First-principles data

Crystal	Space group	System	Theory	Result
tetragonal Sr2NbO4	I4/mmm	-	r2SCAN+rVV10	formation enthalpy -3.10 eV/atom
orthorhombic Sr3NiAs2S2	Cmcm	-	DFT (r2SCAN)	theoretical VBM–CBM gap 0.54 eV
tetragonal V5Mn4Fe2(100) slab	I4/mmm	-	DFT (r2SCAN)	surface energy 2.37 J/m^2
monoclinic CuSi2O5	P21/c	-	r2SCAN+U+rVV10	volume 12.0 Å3/atom
monoclinic Rb2HgI2Cl2(111) slab	P21/m	-	r2SCAN+rVV10	surface energy 0.24 J/m^2
monoclinic CuP15(021) slab	P21	-	DFT (r2SCAN)	surface energy 0.12 J/m^2
triclinic CrSiF6	P-1	-	r2SCAN+U+rVV10	formation enthalpy -3.16 eV/atom
Ti3NbC3N	Pm-3m	-	DFT (r2SCAN)	total magnetic moment per atom 0.00 μB per atom
monoclinic Cu2MgHfO4	P2/m	-	DFT (r2SCAN)	volume 12.4 Å3/atom
cubic ScPtSn(111) slab	F-43m	-	RPBE	E_ads(C) from RPBE 3.35 eV; CH3 adsorption energy (RPBE) 0.48 eV; ΔE_C* − ΔE_CH3* from RPBE 2.87 eV
orthorhombic Rb5Gd2Sc3O10	Cmcm	-	r2SCAN+rVV10	bulk modulus B 99 GPa
tetragonal Ni13Al2Te5	I4/m	-	DFT (r2SCAN)	volume 16.7 Å3/atom
monoclinic (NH4)2Cd(NH3)2(C2O4)Cl2	P2/c	-	r2SCAN+rVV10	shear modulus μ 11 GPa; E-modulus 30 GPa
tetragonal RhPt6Ge(112) slab	I-42m	-	DFT (r2SCAN)	surface energy 1.68 J/m^2
Pt8Cu3Ag5	R-3m	(10-14) surface	r2SCAN+rVV10	work function Φ 5.01 eV
orthorhombic Ti17O32	Imm2	-	DFT (r2SCAN)	weighted surface energy of the Wulff shape 0.82 J/m^2; percentage of total facet area from the dominant form in the equilibrium morphology 44 %; flatness of the Wulff construction 1.05; degree of elongation of the equilibrium particle shape 1.32; degree of sphericity of the equilibrium crystal habit 0.86; formation energy at a particle size of 5 nm -3.201 eV/atom